At the hybrid DFT (HSE06) level, substitutional As on the Ca site (As<sub>Ca</sub>) in alpha-CaF<sub>2</sub> shows a FWHM at 300 K of the luminescence from hole capture by a centre of charge 0 of 0.92 eV.
At the harmonic transition-state theory on rev-vdW-DF2 level, the reaction IrF<sub>6</sub>* + H* → IrF<sub>5</sub>* + HF* on the Ir(111) surface (remark: this method missed its lab check on barriers; the saddle is only one stage's, and another may be higher; DFT didn't follow the whole path) shows a 200 °C forward rate constant per site at unit coverages, log10(k/s⁻¹) of 3.7, a 300 °C forward rate constant per site at unit coverages, log10(k/s⁻¹) of 5.2, a 400 °C forward rate constant per site at unit coverages, log10(k/s⁻¹) of 6.3 and a log10(k<sub>rev</sub>/s⁻¹) at 300 °C, per site at unit coverages of -2.1.